With DD-PBE0 on HSE06 geometries, we obtain for a Sc substitutional on Si (ScSi) in α-quartz silica in P3221 (charge 0, spin 1/2, about C1 symmetry, nucleus: O with 1 Si at 1.59 Å and 1 Sc at 1.91 Å, 2.94 Å from the atom with the most spin) (remark: HSE06, which gave the structure, may spread the hole too far; the sign means little, as η is near 1) a quadrupole coupling eQVzz/h of ¹⁷O of 1.87 MHz.